Calculations on the interface of InGaP (In fraction 0.625) with AlAsP (P fraction 0.3125), coherently strained to (001)-oriented GaAs with HSE06 + spin-orbit coupling yield a conduction band offset Ec(AlAs0.6875P0.3125) − Ec(In0.625Ga0.375P) of -0.031 eV, a valence band offset Ev(In0.625Ga0.375P) − Ev(AlAs0.6875P0.3125) of 0.216 eV, a calculated bandgap of In0.625Ga0.375P of 1.745 eV and a calculated bandgap of AlAs0.6875P0.3125 of 1.930 eV.